Calculations on the (110) surface of ScZrRuIn (space group P4mm) (thickness t = 9.1 Å) with r²SCAN yield a work function of 4.06 eV.

Calculations on N substituting for P (site 3 of 4) in InGa7P8 (space group Amm2) (1 in 16) with r²SCAN yield a lattice constant a of 7.726 Å, a lattice constant b of 7.717 Å, a lattice constant c of 10.85 Å, a mean distance from the doped site to its 4 nearest neighbours of 2.073 Å and a change in volume per atom of -3.225 %.